With ωB97M-V/SMD//B3LYP-D4, we obtain for the 1st TS of Zr-O scission in ZrO2 wet etching (etchant HF, water solvent, cluster model ZrF3-OZr(OH)3) (3 further explicit waters, etchant at 1 mol/L, a path on which the metal first binds the new group; at this point: Zr-F forms and H transfer) a bond order (Wiberg) of the Zr–O linkage to the departing fragment of 0.95.
With ωB97M-V/SMD//B3LYP-D4, we obtain for the third intermediate (INT3) in the aqueous H2SO4 cleavage of the Zr-O bond of Zr(OH)3-OZr(OH)3, a cluster model of ZrO2 (3 further explicit waters, etchant at 1 mol/L, its parts already together, a path on which the metal first binds the new group; at this point: with the bond whole and a new group other than water on the metal) a bond order (Wiberg) of the Zr–O linkage to the departing fragment of 0.18, an intrinsic atomic orbital (IAO) charge on the Zr center of 1.73 e and a q_IAO(leaving O) of -0.68 e.